r2SCAN run on monoclinic Zn2Si2SbAs3 in C2 finished: volumetric mass density = 4.840 g/cm3, mean distance to the closest neighbouring atom = 2.415 Å, lattice parameter a = 12.50 Å, b lattice parameter = 5.710 Å, length of lattice vector c = 5.738 Å, lattice angle β of the conventional cell = 116.7 degrees
HSE06 run on monoclinic Zn2Si2PSb3 in C2 finished: volumetric mass density = 4.809 g/cm3, mean distance to the closest neighbouring atom = 2.424 Å, lattice parameter a = 12.85 Å, b lattice parameter = 5.937 Å, length of lattice vector c = 5.884 Å, lattice angle β of the conventional cell = 116.2 degrees
r2SCAN run on cubic MgAgIn in F-43m finished: volumetric mass density = 5.993 g/cm3, mean distance to the closest neighbouring atom = 2.812 Å, lattice parameter a = 6.493 Å, mean distance between the silver site and the 8 closest atoms = 2.812 Å
rVV10 run on hexagonal ZrMoSe2Te2 in P-6m2 finished: volumetric mass density = 6.475 g/cm3, mean distance to the closest neighbouring atom = 2.767 Å, lattice parameter a = 3.579 Å, length of lattice vector c = 13.88 Å, mean distance between the zirconium site and the 6 closest atoms = 2.910 Å
r2SCAN run on Sc2CrN3 in I4/mmm (remark: not the ground state) finished: volumetric mass density = 4.799 g/cm3, mean distance to the closest neighbouring atom = 2.128 Å, lattice parameter a = 3.114 Å, length of lattice vector c = 13.13 Å, mean distance between the chromium site and the 6 closest atoms = 2.175 Å
r2SCAN run on ScTaAg8 in P4/m finished: volumetric mass density = 10.41 g/cm3, mean distance to the closest neighbouring atom = 2.866 Å, lattice parameter a = 6.566 Å, length of lattice vector c = 4.030 Å, mean distance between the tantalum site and the 12 closest atoms = 2.882 Å
r2SCAN run on trigonal InAl3N3Sb in P3m1 finished: volumetric mass density = 4.655 g/cm3, mean distance to the closest neighbouring atom = 2.023 Å, lattice parameter a = 3.201 Å, length of lattice vector c = 14.45 Å, mean distance between the antimony site and the 4 closest atoms = 3.083 Å
r2SCAN run on trigonal RuCu2Al3 in P-3m1 finished: volumetric mass density = 6.567 g/cm3, mean distance to the closest neighbouring atom = 2.534 Å, lattice parameter a = 4.163 Å, length of lattice vector c = 5.207 Å, mean distance between the ruthenium site and the 8 closest atoms = 2.575 Å